Calculated properties

DFT-r2SCAN gives monoclinic BaFeNiP2 (space group No. 5) a cell parameter a of 5.489 Å, a b-axis length of 12.36 Å and a lattice parameter c of 3.882 Å. DFT-PBEsol gives Al_S in orthorhombic indium(II) sulfide (space group No. 58) (1 in 16) a cell parameter a of 3.926 Å, a b-axis length of 11.44 Å, a lattice parameter c of 3.927 Å, a doped-site bond distance d_avg, averaged over the 3 nearest neighbours of 2.705 Å and a volume change per atom of -4.433 %. DFT-r2SCAN gives Ge_Cr (12-fold site) in cubic Cr23C6 (space group No. 225) (1 in 23) a cell parameter a of 10.51 Å, a doped-site bond distance d_avg, averaged over the 12 nearest neighbours of 2.543 Å and a volume change per atom of 0.676 %. DFT-r2SCAN predicts that orthorhombic InGa2As3 (space group No. 20) has a cell parameter a of 5.831 Å, a b-axis length of 17.37 Å and a lattice parameter c of 5.815 Å. DFT-r2SCAN predicts that Ti_Rh in orthorhombic CuRhSnSe4 (space group No. 74) (1 in 4) has a cell parameter a of 7.552 Å, a b-axis length of 7.628 Å, a lattice parameter c of 10.71 Å, a doped-site bond distance d_avg, averaged over the 6 nearest neighbours of 2.609 Å and a volume change per atom of 1.194 %. DFT-r2SCAN gives Hf2Ir (space group Fd-3m) a cell parameter a of 12.35 Å. As measured, it has a = 12.352 Å (Ti2Ni type). DFT-r2SCAN predicts that In_Sn (site 2 of 4) in triclinic Au5GaSn4 (space group No. 1) (1 in 12) has a cell parameter a of 5.561 Å, a b-axis length of 6.336 Å, a lattice parameter c of 6.938 Å, a doped-site bond distance d_avg, averaged over the 7 nearest neighbours of 3.000 Å and a volume change per atom of -0.313 %. DFT-r2SCAN predicts that tetragonal Ca2LaAlN (space group No. 123) has a cell parameter a of 4.938 Å and a lattice parameter c of 5.027 Å. DFT-HSE06 predicts that Nb_Ta in orthorhombic copper(II) tantalate (space group No. 44) (1 in 8) has a cell parameter a of 5.612 Å, a b-axis length of 7.501 Å, a lattice parameter c of 5.186 Å, a doped-site bond distance d_avg, averaged over the 6 nearest neighbours of 1.998 Å and a volume change per atom of 0.387 %. DFT-r2SCAN gives Pb_Li (8-fold site) in cubic Li9NS3 (space group No. 221) (1 in 36) a cell parameter a of 5.587 Å, an average distance from the dopant site to its nearest neighbor of 2.252 Å and a volume change per atom of 5.742 %. DFT-r2SCAN predicts that Cu_Ru in tetragonal V5RuGe2 (space group No. 115) (1 in 4) has a cell parameter a of 4.704 Å, a lattice parameter c of 4.763 Å, a doped-site bond distance d_avg, averaged over the 14 nearest neighbours of 2.758 Å and a volume change per atom of 0.043 %. DFT-r2SCAN predicts that Bi_Sn (6-fold site) in a sheet of ditin trioxide (1 in 12) has a cell parameter a of 3.267 Å, a b-axis length of 15.02 Å, a thickness between the outermost atoms of 5.060 Å, a doped-site bond distance d_avg, averaged over the 6 nearest neighbours of 2.354 Å and an areal strain based on area per atom of 1.999 %. DFT-r2SCAN predicts that Sn_Ti (site 1 of 3) in trigonal Ti3NbAl2N2 (space group No. 156) (1 in 12) has a cell parameter a of 2.989 Å, a lattice parameter c of 14.03 Å, a doped-site bond distance d_avg, averaged over the 3 nearest neighbours of 2.580 Å and a volume change per atom of 1.884 %. DFT-r2SCAN predicts that Sb_Sn in tetragonal MgTl2SnS4 (space group No. 121) (1 in 4) has a cell parameter a of 7.906 Å, a lattice parameter c of 6.598 Å, a doped-site bond distance d_avg, averaged over the 4 nearest neighbours of 2.506 Å and a volume change per atom of 0.362 %. DFT-r2SCAN gives rhombohedral Zn5S3Se2 (space group No. 160) a cell parameter a of 3.885 Å and a lattice parameter c of 47.72 Å. DFT-HSE06 gives S_O in rhombohedral Ca4PdO6 (space group No. 167) (1 in 24) a cell parameter a of 9.405 Å, a lattice parameter c of 11.29 Å, an average distance from the dopant site to its nearest neighbor of 2.270 Å and a volume change per atom of 3.032 %. HSE06+D3 gives monoclinic Mo4S5Se2Te (space group No. 6) a cell parameter a of 6.778 Å, a b-axis length of 3.213 Å, a lattice parameter c of 11.08 Å, a crystal density of 5.942 g/cm^3, a mean NN distance of 2.423 Å and a lattice angle β of the conventional cell of 106.0 deg. DFT-PBEsol gives trigonal LaAuAsH (space group No. 156) a cell parameter a of 4.337 Å, a lattice parameter c of 4.434 Å, a crystal density of 9.465 g/cm^3, a mean NN distance of 2.165 Å and a minimum atomic pair distance r_min of 1.781 Å. DFT-HSE06 predicts that Ga_Si in orthorhombic barium metasilicate (space group No. 19) (1 in 8) has a cell parameter a of 4.590 Å, a b-axis length of 5.639 Å, a lattice parameter c of 12.62 Å, a doped-site bond distance d_avg, averaged over the 4 nearest neighbours of 1.836 Å and a volume change per atom of 0.939 %. DFT-r2SCAN predicts that tetragonal Ti2PtSi2 (space group No. 127) has a cell parameter a of 6.196 Å, a lattice parameter c of 3.827 Å, a crystal density of 7.845 g/cm^3, a mean NN distance of 2.449 Å and a minimum atomic pair distance r_min of 2.313 Å. DFT-PBEsol predicts that Cr_Nb in cubic NbCo2 (space group No. 227) (1 in 8) has a cell parameter a of 6.619 Å, a doped-site bond distance d_avg, averaged over the 16 nearest neighbours of 2.740 Å and a volume change per atom of -1.179 %. DFT-r2SCAN gives monoclinic In8N3P2As3 (space group No. 6) a cell parameter a of 6.905 Å, a b-axis length of 3.979 Å and a lattice parameter c of 13.24 Å. DFT-PBEsol predicts that Gd_Mo in Cr3Si-type trimolybdenum silicide (1 in 24) has a cell parameter a of 4.889 Å, a doped-site bond distance d_avg, averaged over the 14 nearest neighbours of 2.886 Å and a volume change per atom of 1.732 %. DFT-r2SCAN predicts that Co substituting for Ca in CaCu2O3 (space group Pmmn) (1 in 8) has a cell parameter a of 4.052 Å, a b-axis length of 10.01 Å, a lattice parameter c of 3.513 Å, a doped-site bond distance d_avg, averaged over the 6 nearest neighbours of 2.162 Å and a volume change per atom of -2.369 %. DFT-HSE06 predicts that Si substituting for Sb in Y3SbO7 (space group Cmcm) (1 in 4) has a cell parameter a of 7.413 Å, a b-axis length of 10.36 Å, a lattice parameter c of 7.371 Å, a doped-site bond distance d_avg, averaged over the 6 nearest neighbours of 1.797 Å and a volume change per atom of -2.020 %. DFT-HSE06 gives tetragonal SrCa2PSb (space group No. 99) a cell parameter a of 5.337 Å, a lattice parameter c of 6.147 Å, a crystal density of 3.039 g/cm^3, a mean NN distance of 2.881 Å and a mean nearest-neighbour (NN) separation for strontium of 2.909 Å. DFT-r2SCAN predicts that Cd_Ga in cubic HfMn4Ga (space group No. 216) (1 in 4) (remark: doubtful: the cells may be in different spin or electronic states, so their differences needn't come from the stated change) has a cell parameter a of 7.136 Å, a doped-site bond distance d_avg, averaged over the 16 nearest neighbours of 3.042 Å and a volume change per atom of 15.67 %. DFT-r2SCAN gives Y3Ag2Al (space group C2/m) a cell parameter a of 8.853 Å, a b-axis length of 5.122 Å, a lattice parameter c of 6.316 Å, a crystal density of 5.907 g/cm^3, a mean NN distance of 3.084 Å and an average distance between Al and its 14 nearest neighbours of 3.316 Å. DFT-r2SCAN predicts that Si_Ge in tetragonal Ca5GaGe2 (space group No. 140) (1 in 8) has a cell parameter a of 7.750 Å, a lattice parameter c of 14.95 Å, an average distance from the dopant site to its nearest neighbor of 2.473 Å and a volume change per atom of -0.137 %. DFT-HSE06 gives rhombohedral Rb2SrSe2O8 (space group No. 166) a cell parameter a of 5.822 Å, a lattice parameter c of 22.10 Å, a crystal density of 4.181 g/cm^3, a mean NN distance of 1.888 Å and an average distance between Rb and its 10 nearest neighbours of 3.042 Å. DFT-r2SCAN gives monoclinic Ba2Cu3O5 (space group No. 12) a cell parameter a of 5.488 Å, a b-axis length of 18.32 Å and a lattice parameter c of 3.798 Å. DFT-r2SCAN predicts that monoclinic Mg2Cd3Zn3S8 (space group No. 6) has a cell parameter a of 6.483 Å, a b-axis length of 3.973 Å and a lattice parameter c of 13.94 Å.